According to SevenNet-0 (machine-learned potential), Cr7Sn (I4/mmm) (remark: doubtful: it relaxed to a cell whose proportions differ from the given one's by over 8%) has a shear modulus (Hill average) of 44.55 GPa, a Young's modulus (Hill average) of 123.6 GPa, an elastic constant C11 of 234.4 GPa, an elastic constant C12 of 158.9 GPa, an elastic constant C13 of 167.9 GPa and an elastic constant C33 of 196.0 GPa. At the MS-B86bl level, cubic Pb$_{2}$FeBiO$_{6}$ (Fm$\bar{3}$m, No. 225) shows a net magnetic moment of 0.30 μB/atom. According to r2SCAN meta-GGA, orthorhombic Ti$_{3}$Cu$_{2}$NiGa$_{2}$Al (Amm2, No. 38) has a density of states within about 0.2 eV of the Fermi level of 0.565 states/eV per atom. At the r2SCAN meta-GGA level, rhombohedral Mg$_{2}$ZrTiO$_{6}$ (R3, No. 146) ((11$\bar{2}$0) plane strained biaxially by +2.4%, remaining dimensions unchanged) shows a hole mass (harmonic mean over directions) of 2.023 m_e, an energy relative to the unstrained cell of 13.82 meV/atom and a mean in-plane stress, positive in tension of 8.504 GPa.